Crystal; Symmetry; Functional; Result
RuAuZn2; P4/mmm; r²SCAN; mean atomic volume 14.3 Å3/atom
Y₆Fe₂Sn; #71; r²SCAN; mean atomic volume 26.5 Å3/atom
ScZrNiIr; F-43m; r²SCAN; "DOS at EF with SOC 0.69 per eV per atom; spin-orbit-corrected cohesive energy E_coh 5.88 eV atom⁻¹"
TiCoRuSn; F-43m; r²SCAN; "Co–Sn nearest-neighbor distance 2.68 Å; Ti–Ru nearest-neighbor distance 2.68 Å"